Simulation summary

| formula | space group | method | remark | result |
|---|---|---|---|---|
| BaTiPCl | R3m, #160 | PW91 | doubtful | density of states within about 0.2 eV of the Fermi energy 0.575 states/eV per atom |
| indium gallium phosphide InGa2P3 | I-4m2, #119 | GGA-PBEsol | - | V/N 22 Å³ per atom |